We ran PBEsol on the (001) surface of YInO3 (space group Pnma) (5.5 Å film) and found that its electron affinity is 3.96 eV.